When Gd₂Ni₂Cl (space group P6₃/mmc) (temperature: 300) is calculated with Boltzmann equation in r²SCAN+rVV10, the mean width of the phonons, as a share of their frequency, in r2SCAN with dispersion forces at 300 K is 3.9 % and the share of the lattice thermal conductivity that is tunnelling between modes in r2SCAN with dispersion forces at 300 K is 5.89 %.